Calculated properties

With HSE06, we obtain for monoclinic UH₈C₁₄O₆ (C2/m) a computed layer band gap of 3.36 eV.
Calculations on monoclinic Sn₂SeS (P2₁/m) with HSE06 yield a computed layer band gap of 1.83 eV.
Calculations on orthorhombic PdTe₂ (Cmce) with HSE06 yield a computed layer band gap of 0.43 eV.
Calculations on tetragonal YOI (P4/nmm) with HSE06 yield a computed layer band gap of 4.56 eV.
Calculations on GaSiS3 (P-31m) with HSE06 yield a computed layer band gap of 2.70 eV.
Calculations on monoclinic C₆H₄Cl₂CuN₂S (P2₁/m) with HSE06 yield a computed layer band gap of 2.62 eV.
With HSE06, we obtain for AuAlTe2 (Pccm) a computed layer band gap of 2.35 eV.
Calculations on trigonal Mg₂Ga₂S₅ (P3̄m1) with HSE06 yield a computed layer band gap of 2.49 eV.
Calculations on orthorhombic ZrI₂ (Pmn2₁) with r2SCAN+rVV10 yield a computed layer band gap of 0.53 eV, a computed layer least direct gap of 0.63 eV and a computed layer band gap with spin-orbit coupling of 0.52 eV.
Calculations on rhombohedral Sr₂IrGe (R3m) with r2SCAN+rVV10 yield a computed layer band gap of 0.00 eV.
Calculations on orthorhombic ThTe₃ (Cmcm) with HSE06 yield a computed layer band gap of 1.33 eV.
With HSE06, we obtain for triclinic Tl₂IF₅ (P1̄) a computed layer band gap of 3.92 eV.